DFT results

tetragonal Zn2AgRh (space group P4/mmm) | r2SCAN | volume-normalized absorption cross section of a small nanosphere in water (400–700 nm): 16 μm²/μm³ | volume-normalized absorption cross section of a small nanosphere in water (700–1350 nm): 7.4 μm²/μm³